Computed values

## cubic Sc$_4$P$_3$Se in #221
r²SCAN+SOC results
atomic volume: 19.1 Å^3/atom

## tetragonal SrNiRuGe$_2$ in #119, ε$_{biax}$ = -1.5% in the (001) plane
DFT-r2SCAN results
atomic volume: 18.4 Å^3/atom